| compound | space group | case | theory | E_vac − E_F [eV] |
|---|---|---|---|---|
| Pt6Ge3Si | Amm2 | (010) surface, 5.2 Å film | DFT-HSE06 | 5.15 |
| Ag2In | - | (101) surface slab, about 8 Å thick ({610} on the underlying cubic axes), with Sn for the outermost In | DFT-HSE06 | 4.37 |
| Pd2NiTe4 | C2/m, No. 12 | (110) face, 7.6 Å film | DFT-HSE06 | 4.85 |
| Hf2NbC3 | I4/mmm, No. 139 | (001) face, 20.4 Å film | DFT-PBEsol | 3.66 |